Computed values

DFT-r2SCAN predicts that La3AgIn3Ge2 (space group P-62m) has an imaginary part of the interband dielectric function at 3 eV of 16 and an imaginary part of the interband dielectric function at 5 eV of 6.6.
DFT-r2SCAN gives Sc5Se4S (space group Immm) a formation energy per atom of -1.86 eV atom⁻¹.
DFT-r2SCAN gives Hf4GeP (space group P4/mcc) a n(Hf 5d) per atom summed over filled states of 3.1, a DOS-weighted average of E − E_F over occupied Hf 5d states of -2.10 eV, a n(Ge 4s) per atom summed over filled states of 1.2, a DOS-weighted average of E − E_F over occupied Ge 4s states of -9.44 eV, a n(Ge 4p) per atom summed over filled states of 3.0 and a DOS-weighted average of E − E_F over occupied Ge 4p states of -3.57 eV.
r²SCAN+rVV10 gives Hg2SIBr (space group C2/m) a cell volume per atom of 31.1 A^3/atom.
r²SCAN shifted to the HSE06 gap gives YScSi4CN6 (space group P63mc) a long-wavelength limit of the optical refractive index n_∞ of 2.30, an optical dielectric constant of 5.29, a RI at 589 nm of 2.38, a birefringence in the long-wavelength limit of 0.038, a 589 nm birefringence of 0.055 and an Abbe no. of 20.
r²SCAN+U+rVV10 predicts that NH4FeCl4 (space group I41/a) has a convex hull distance ΔE_hull of 0.0 meV/atom and a D_calc of 2.05 g/cm^3.
r²SCAN+U gives Rb2AgCu2F7 (rubidium silver copper fluoride) (space group I4/mmm) a convex hull distance ΔE_hull of 61 meV/atom and a D_calc of 5.02 g/cm^3.
DFT-r2SCAN predicts that intermetallic Mg5ZnSn (space group P4/mmm) has a reflectivity at 450 nm of 76 %, a reflectivity at 550 nm of 73 %, a reflectivity at 633 nm of 70 % and a reflectivity at 650 nm of 70 %.
DFT-r2SCAN predicts that Ag6ZnSb (silver zinc antimonide) (space group P-1) has a ρλ figure of merit along the worst transport axis of 24.1 ×10⁻¹⁶ Ω m².
r²SCAN+rVV10 predicts that HfTaTe4 (hafnium tantalum telluride) (space group P2/m) has a Hf-site V_zz of -14.8 ×10²¹ V/m², a η of the EFG at Hf of 0.21, a magnitude of e²qQ/h at the Hf site of 1207 MHz, a highest Hf NQR frequency of 258 MHz, a Ta-site V_zz of -16.9 ×10²¹ V/m² and a η of the EFG at Ta of 0.29.
r²SCAN+rVV10 predicts that Bi3Te (bismuth telluride) (space group Pmm2) has a g(E_F) of 0.73 per eV per atom.
r²SCAN+rVV10 shifted to the HSE06 gap gives Cs2Ga2As2O (space group C2/m) a theoretical optical absorption onset relative to E_g of 0.41 eV, a direct absorption onset at α = 10 μm⁻¹ of 2.80 eV, a direct absorption coefficient at 589 nm of 1.0 per μm and a maximum theoretical PV efficiency for a 0.5-micrometer-thick absorber (direct absorption only) of 18.4 %.
r²SCAN+U gives Cr2WF8 (chromium tungsten fluoride) (space group P-1) a spacing between the uppermost valence band and the next one of like spin of 0.00 eV.
DFT-r2SCAN gives Am6ZrO12 (americium zirconium oxide) (space group R-3) a partial DOS of Am 6d states at E_F per eV and Am atom of 0.039, a partial DOS of Am 5f states at E_F per eV and Am atom of 1.37, a partial DOS of Zr 4d states at E_F per eV and Zr atom of 0.033 and a partial DOS of O 2p states at E_F per eV and O atom of 0.14.
DFT-r2SCAN predicts that RaGd2F8 (space group C2/m) has a m(Gd) of 6.87 μ_B.
DFT-r2SCAN gives Sr2Pt3GaSi4 (strontium platinum gallium silicide) (space group P-4m2) an average Sr Bader charge of 1.38 e, an average Pt Bader charge of -1.66 e, an average Ga Bader charge of 0.15 e and an average Si Bader charge of 0.52 e.
DFT-HSE06 predicts that Ca2LaMn2O7 (space group Cmcm) has a largest sphere-integrated Mn moment magnitude of 3.01 μ_B.
r²SCAN+rVV10 predicts that Ac4CoBr5 (space group Immm) has a n(Br 4p) per atom summed over filled states of 5.3 and a DOS-weighted average of E − E_F over occupied Br 4p states of -5.29 eV.
r²SCAN shifted to the HSE06 gap gives NaRaScSi2O7 (space group P21/m) a direct absorption onset at α = 1 μm⁻¹ of 6.69 eV, a theoretical optical absorption onset relative to E_g of 0.48 eV, a direct absorption onset at α = 10 μm⁻¹ of 6.93 eV, a direct absorption coefficient at 589 nm of 0.00 per μm and a maximum theoretical PV efficiency for a 0.5-micrometer-thick absorber (direct absorption only) of 0.0 %.
DFT-r2SCAN gives Hf2MnZn6 (space group P-3m1) (remark: metallic, and in good metals electrons carry most of the heat) a bulk/shear modulus ratio of 2.49, a longitudinal elastic wave velocity (v_l) of 4.25 km/s, a transverse sound velocity of 2.18 km/s, a mean sound velocity v_m of 2.44 km/s, a T_D of 290 K and a minimum phonon thermal conductivity of 0.76 W/m-K.
DFT-r2SCAN predicts that In3O3N (space group Ima2) has a N-site V_zz of 3.52 ×10²¹ V/m², a η of the EFG at N of 0.47, a magnitude of e²qQ/h at the N site of 1.74 MHz and a highest N NQR frequency of 1.51 MHz.
DFT-r2SCAN predicts that KBiP2S6 (space group P21) has a m_e* (DOS) of 8.1 m0, an effective density of states in the conduction band at 300 K of 5.7e+20 cm^-3, an energy difference between the first and second conduction bands of 0.03 eV, a hole effective mass of 2.0 m0, a density-of-states mass m_d* for holes of 2.2 m0 and an effective density of states for holes at T = 300 K of 8.3e+19 cm^-3.
r²SCAN+U predicts that orthorhombic LuFeO3 (space group Pnma) has a n(Lu 5d) per atom summed over filled states of 1.2, an occupied Lu 5d band centre relative to the VBM of -3.19 eV, a n(Lu 4f) per atom summed over filled states of 14, an occupied Lu 4f band centre relative to the VBM of -2.21 eV, a n(Fe 3d) per atom summed over filled states of 5.7 and an occupied Fe 3d band centre relative to the VBM of -5.42 eV.
r²SCAN+U+rVV10 predicts that CaMnSn2Br8 (calcium manganese tin bromide) (space group P2/m) has an effective hole mass 19° away from the [101] direction of 0.44 m0, an effective hole mass 22° away from the [10−1] direction of 1.6 m0 and a hole effective mass along the b axis of 9.3 m0.
r²SCAN+rVV10 gives K2USb2Se6 (space group C2/m) a convex hull distance ΔE_hull of 10 meV/atom, a cohesive energy per atom of 3.69 eV atom⁻¹, a D_calc of 4.97 g/cm^3 and a formation energy per atom including spin-orbit coupling of -0.993 eV atom⁻¹.
DFT-r2SCAN predicts that intermetallic Y3Cu9Zn2 (space group Immm) has an average Y Bader charge of 1.70 e, an average Cu Bader charge of -0.54 e and an average Zn Bader charge of -0.11 e.
DFT-r2SCAN gives intermetallic Y2Zn3Ga (space group Pmm2) a Bader volume averaged over Y sites of 16.4 Å3, a Bader volume averaged over Zn sites of 21.2 Å3 and a Bader volume averaged over Ga sites of 23.7 Å3.
r²SCAN+U shifted to the HSE06 gap gives HgNiPuO6 (mercury nickel plutonium oxide) (space group C2/c) a n (λ = 589 nm, E at 44° to a) of 2.40, a refractive index at 589 nm at 43° to the c axis of 2.61 and a n (E ∥ b, λ = 589 nm) of 2.90.
DFT-r2SCAN gives intermetallic Sc4Mg3Co2 (space group P2/m) a partial DOS of Sc 3d states at E_F per eV and Sc atom of 0.97 and a partial DOS of Co 3d states at E_F per eV and Co atom of 0.30.
DFT-r2SCAN gives CaAu2InAl (space group P4/nmm) a reflectance dip wavelength of 720 nm and a dip reflectivity R_dip of 68 %.
DFT-r2SCAN gives NaPdAuO4 (sodium palladium gold oxide) (space group Imma) an a-axis hole mass m_h,a of 1.2 m0, a m_h* (∥ c) of 4.2 m0 and a hole effective mass along the b axis of 9.6 m0.
DFT-r2SCAN gives ScPS (space group P4/nmm) an imaginary part of the interband dielectric function at 0.5 eV of 3.0, an imaginary part of the interband dielectric function at 0.75 eV of 4.5, an imaginary part of the interband dielectric function at 1 eV of 2.4, an imaginary part of the interband dielectric function at 1.25 eV of 2.6, an imaginary part of the interband dielectric function at 1.5 eV of 2.5 and an imaginary part of the interband dielectric function at 2 eV of 16.